Calculated properties

ordered RhIn₀.₈Ga₀.₂ (space group P4/mmm, #123)
functional: DFT-r2SCAN
average volume of rhodium atoms by Bader partitioning: 17.6 Å3
average volume of indium atoms by Bader partitioning: 14.8 Å3
average volume of gallium atoms by Bader partitioning: 11.3 Å3